DFT results

compound  symmetry  theory  density [g/cm³]  energy above competing phases [meV/atom]  cohesive energy [eV/atom]  states at Fermi level [per eV per atom]
MoZn3Ga3  R-3m  r2SCAN  7.45  47  2.72  0.39